Simulation summary

1. hydroxylated monoclinic HfO2(001), with 7.6 bridging OH per nm², surface Hf atom (bonded to 6 O, and to O of the adsorbate; 1.0 Å below the adsorbate-free surface's top heavy atom) beside the adsorbed product of the step O-H* + O-MoO2Cl* → (O)2MoO2* + HCl (earlier: MoO2Cl2 binds at O-H and loses Cl as HCl), coverage 0.95 per nm²: r2SCAN on r2SCAN+rVV10 geometries (remark: the product may have lower forms) Bader charge of Hf (ground state) 2.64 e, Bader charge of Hf (with the core hole, counting its charge) 2.79 e
2. bare GaN(10-10), ordered monolayer of the carboxylic acid C8H8O2 (R-COOH → RCOO* + H*, R = benzyl, H* on a surface anion), 2.43 molecules per nm², 2 per cell: rev-vdW-DF2 (remark: this kind of calculation missed its lab check) monolayer thickness (from the uncoated surface's top atom to the molecules', not counting H) 4.7 Å
3. amorphous InGaZnO4, 21 O atoms (those within 4 Å of the defect) at an O vacancy with one H 3.5 Å away (charge -1; as H on metal; the missing O was bonded to 3 In and 1 Ga; the metals nearest to the vacant site are In at 1.6 Å, In at 1.8 Å, In at 2.2 Å, Zn at 3.5 Å and Ga at 3.6 Å): r2SCAN (remark: not checked against measurements; a learned potential made the glass; metals trap two of the electrons, and in HSE06 such forms are almost never as stable as charge +1; without the cell's charged background, about 0.2 eV higher per unit of positive charge) mean initial-state O 1s binding-energy shift (relative to the same atoms without the defect) -0.03 eV
4. interstitial B in a stack of amorphous HfO2 and amorphous SiO2 between TiN(001) electrodes with 1.7 more O per nm², 1.5 Å from the electrode's outer plane at interface 1 (with the amorphous HfO2), 8.6×10¹³ per cm²: r2SCAN (remark: one site in one model; includes a wider rearrangement of the stack; not checked against measurements) formation energy at the electrode's Fermi level (against α-rhombohedral B) 1.43 eV
5. hydroxylated anatase TiO2(001) at a terminal OH coverage of 4.7 nm⁻², surface O atom (bonded to 2 Ti, and to Zr of the adsorbate; 1.3 Å below the adsorbate-free surface's top heavy atom; one of 2 alike) beside the adsorbed product of the step O-H* + Zr(NMe2)4 → O-Zr(NMe2)3* + HNMe2, coverage 0.78 per nm²: HSE06 ΔSCF on r2SCAN+rVV10 geometries (remark: its lab check passed, but had no case like this; the real surface's full reconstruction is left out; the product may have lower forms) core-level O 1s binding energy (from the vacuum level of the adsorbate-free surface, calibrated to one measured line) 535.53 eV, core-level O 1s binding-energy shift (relative to the substrate's own line) -0.22 eV
6. cleavage of the Si–Si bond in the Si cluster model SiH(OH)2-SiH3 by aqueous NH2O⁻, 3 further explicit waters, etchant at 1 mol/L, associative path: LC-ωPBE-D3(BJ)/SMD//B3LYP-D4 (remark: this method missed its lab check) Gibbs energy of the product complex relative to the separated reactants (25 °C) -110.4 kJ/mol
7. OH on Cl-precovered Mo(321) (7.2 Cl/nm²), 1.11 nm² cell: r2SCAN+rVV10//rev-vdW-DF2 (remark: the same calculation in rev-vdW-DF2 missed its lab check on clean surfaces) formation energy (against H2O(g) and H2(g)) -1.57 eV, change in adsorption energy from the clean surface (positive if weaker) 0.41 eV
8. Pd substituting for Cu at the Σ5 (310)[001] symmetric tilt grain boundary in θ-CuAl2, most stable site, one solute atom per 0.91 nm²: r2SCAN shortest Pd-Cu distance from the solute 2.47 Å, shortest Pd-Al distance from the solute 2.55 Å, Bader charge of the Pd solute -3.11 e, Voronoi volume of the Pd solute 12.8 Å³
9. the gas-phase ligand exchange Ta((CH3)3CN)(N(CH3)2)3 + BH3 → TaH((CH3)3CN)(N(CH3)2)2 + BH2N(CH3)2: transition-state theory with Eckart tunneling on ωB97M-V//ωB97X-D3(BJ) (remark: not checked against measurements; in ωB97M-V at 300 °C it's limited by collisions, so only an upper bound; overstated, as the saddle lies below the reactants) log10 of the reaction probability per collision (100 °C, high-pressure limit) 0.0, log10 of the reaction probability per collision (200 °C, high-pressure limit) 0.0, log10 of the reaction probability per collision (300 °C, high-pressure limit) 0.0, log10 of the reaction probability per collision (400 °C, high-pressure limit) 0.0
10. zinc-blende GaAs, Ir atom occupying a Ga lattice site (Ir_{Ga}), net spin 0 μB at charge +2 and 1 μB at charge +1: HSE06 + one-dimensional multiphonon theory (remark: such values missed their lab check badly, and real capture can be far faster) direct multiphonon capture cross-section at 300 K (hole capture at charge +1) 2.2e-15 cm², direct multiphonon capture cross-section at 150 K (hole capture at charge +1) 1.8e-15 cm², direct multiphonon capture cross-section at 450 K (hole capture at charge +1) 2.2e-15 cm², direct multiphonon capture coefficient at 300 K (hole capture at charge +1) 3.4e-08 cm³/s, activation energy of the capture cross-section near 300 K (hole capture at charge +1) 0.00 eV
11. SiH4(ads) → SiH3(ads) + H(ads) on Mo3Si(110) (Si termination, I precoverage 6.7 nm⁻²), 1.35 nm² cell: rev-vdW-DF2 (remark: the layer rearranges into a higher form than its reference, and a lower one may exist) Si-H distance in the transition state (breaking bond) 2.60 Å, magnitude of the transition state's imaginary frequency (rigid slab) 264 cm-1, net Bader charge on the adsorbate in the transition state -0.62 e, zero-point correction to the forward barrier -0.08 eV
12. Ca-Si co-doped wurtzite AlN with 16.7% Ca and 16.7% Si on the cation sites, (0001) film at -1% biaxial strain, one quasi-random Al32Ca8Si8N48 cell, uniform polarization reversal through the layered hexagonal structure: HSE06 on r2SCAN+rVV10 geometries calculated band gap (at the transition state) 3.23 eV
13. heavily Cd-doped 4H-SiC (P6_3mc) with 2.78% substitution on the Si sublattice (1.3×10²¹ cm⁻³), periodic array of neutral dopants, site beside 4 C (hexagonal), at the undoped r2SCAN lattice, site symmetry 3m, no spin-orbit coupling: r2SCAN (remark: not checked against measurements; another form is close in energy, and other methods may prefer it; the valence band edge is ill-defined) calculated mean energy of the third-lowest minority-spin impurity band in the gap (above the valence band edge) 0.840 eV, calculated bottom of the third-lowest minority-spin impurity band in the gap (above the valence band edge) 0.60 eV, calculated top of the third-lowest minority-spin impurity band in the gap (above the valence band edge) 1.02 eV, filling of the third-lowest minority-spin impurity band in the gap 0.0 %, share on Cd of the third-lowest minority-spin impurity band in the gap 19 %, share on Cd's neighbors of the third-lowest minority-spin impurity band in the gap 41 %
14. gas-phase formation of WO2(CH3CH2O)Cl and HCl from WO2Cl2 and CH3CH2OH by protonolysis: ωB97M-V//ωB97X-D3(BJ) (remark: this method missed its lab check on transition metals' reaction enthalpies) reaction enthalpy at 298 K -7.1 kJ/mol, Gibbs energy of reaction at 100 °C and 1 bar -0.7 kJ/mol, Gibbs energy of reaction at 200 °C and 1 bar 1.6 kJ/mol, Gibbs energy of reaction at 300 °C and 1 bar 3.9 kJ/mol, Gibbs energy of reaction at 400 °C and 1 bar 6.3 kJ/mol
15. reaction SiH2Cl2* → SiHCl2* + H* on Si-terminated CoSi2(111) precovered with 3.4 acac per nm², 1.49 nm² cell, acac: acetylacetonate: harmonic transition-state theory on RPBE//rev-vdW-DF2 (remark: the layer has a lower arrangement that the search missed; the surface itself rearranges; counts from the reactant's rearranged layer; the top may be too high, as its layer is in a higher form than the reactant's) log10 of the reaction probability per collision from the gas (300 °C, if the layer doesn't block it) -23.6
16. Ti2CN (I41/amd, #141), Sc atom occupying a Ti lattice site (Sc_{Ti}), an ordered alloy: r2SCAN (remark: not checked against measurements) solution energy (against bulk Sc and bulk Ti) 0.26 eV
17. 2H-AlN, Ti–H defect pair (Ti_{Al}–H_{i}), charge -2, spin 1, about Cs symmetry, nucleus: Al with 4 N at 1.80 to 1.91 Å, 3.15 Å from the atom with the most spin, mean of 2 alike: r2SCAN on HSE06 geometries quadrupole coupling eQVzz/h of ²⁷Al -6.13 MHz, net spin on the atom (in its Voronoi cell) 0.010 electrons
18. B on Si's site with added H near the interface of HfO2 on Si(001), 8.6 Å into the Si from interface 1, the upper (001) face of Si against HfO2: HSE06 (remark: one site in one model) net spin moment (charge state 0) 0.00 μB
19. the gas-phase dissociative ionization e⁻ + Se(OH)(OtBu) → Se(OH) + OtBu⁺ (rearranged) + 2 e⁻: r2SCAN-D4//ωB97X-D3(BJ) (remark: not checked against measurements) thermochemical threshold energy at 0 K 8.30 eV
20. Al3Sc (Pm-3m, #221), L12 structure, in tension along [211], other stresses relaxed: RPBE true tensile stress (at 15% tensile strain) 11.2 GPa
21. homogeneous gas reaction IrH(CO)4 + SiCl2 → Ir(SiHCl2)(CO)4 (bond insertion): ωB97M-V//ωB97X-D3(BJ) (remark: this method missed its lab check on transition metals' reaction enthalpies) reaction enthalpy at 298 K -180.0 kJ/mol, Gibbs energy of reaction at 100 °C and 1 bar -114.0 kJ/mol, Gibbs energy of reaction at 200 °C and 1 bar -95.4 kJ/mol, Gibbs energy of reaction at 300 °C and 1 bar -76.8 kJ/mol, Gibbs energy of reaction at 400 °C and 1 bar -58.3 kJ/mol
22. o-phase Hf0.5Zr0.5O2(100) on an amorphous Al2O3 layer, added O atom (bonded to 1 O at 1.45 Å and 1 Al at 1.81 Å with an angle of 96°; 4.1 Å into the amorphous Al2O3 from the interface) at interstitial O (charge 0; 4.1 Å into the amorphous Al2O3 from the interface) in a stack: HSE06 (remark: one small model of the interface; the alloy is an ordered stand-in; a lower structure may be missing) intrinsic-atomic-orbital (IAO) charge of O (ground state) -0.48 e
23. amorphous In-Ga-Zn oxide (In:Ga:Zn = 2:1:2), O atom (bonded to 2 In and 2 Ga; 3.25 Å from the defect) at an O vacancy with one H 2.3 Å away (charge -1; as H on metal; the missing O was bonded to 2 In and 1 Zn; the metals nearest to the vacant site are In at 1.6 Å, In at 1.8 Å, Zn at 2.3 Å, Zn at 2.8 Å and Zn at 3.3 Å): HSE06 on r2SCAN geometries (remark: such values missed their lab check; a learned potential made the glass; metals trap two of the electrons, and in HSE06 such forms are almost never as stable as charge +1) quadrupole coupling C_Q of ¹⁷O 2.21 MHz
24. Ru(0001), with a quarter layer of O in hcp hollows (2×2), C atom (in C6H18HfN3; bonded to 3 H and N; one of 6 alike) of the adsorbed product of the step Hf(NMe2)4 → Hf(NMe2)3* + NMe2*, coverage 0.99 per nm²: RPBE ΔSCF on r2SCAN+rVV10 geometries (remark: not checked against measurements; the product may have lower forms) core-level C 1s binding-energy shift (relative to C bonded to 3 H and N in gaseous Hf(NMe2)4, a mean over 8 such atoms, after adding the adsorbate-free surface's work function) -0.62 eV